DFT results

r²SCAN gives the Mg_Cu substitutional defect at the Σ5(310)[001] STGB in fcc Cu (one Mg atom per 0.20 nm² of boundary, pulled along its normal at 0 K with the lateral lattice held, 40-site bicrystal 3.6 Å across at its narrowest with boundaries 12 Å apart) (remark: not checked against measurements; too small to tell from the scatter between runs) a segregation-induced change in ideal GB tensile strength relative to the clean GB of -9.5 %.